We ran WC on Ti2CuSbP2 [Pmm2, no. 25] (remark: doubtful: it includes the strain energy of another functional's geometry) and found that its CuTi2Sb3–CuTi2P3 mixing energy (P-4m2 endmembers as reference) is 79.19 meV/atom.